bixbyite Y2O3, N–Hf complex (N_O–Hf_Y), in its lowest form at each charge | HSE06 (remark: the supercell may bias an open shell's anisotropy; unreliable, as a carrier is only weakly bound; its two charges lie on unlike sites or axes; not checked against measurements) | defect level E(0/-1) − Ev, hydrostatic strain with ΔV/V₀ = -1.5% 5.512 eV | defect level E(0/-1) − Ev, hydrostatic strain with ΔV/V₀ = +1.5% 5.415 eV | thermodynamic transition level 0/-1 above the valence band edge for -2% biaxial strain on (001), in the most stable defect orientation 5.500 eV | thermodynamic transition level 0/-1 above the valence band edge for +2% biaxial strain on (001), in the most stable defect orientation 5.360 eV | ε(0/-1) − E_VBM for the lowest-energy orientation under [110] uniaxial stress at -1% strain 5.468 eV | ε(0/-1) − E_VBM for the lowest-energy orientation under [110] uniaxial stress at +1% strain 5.455 eV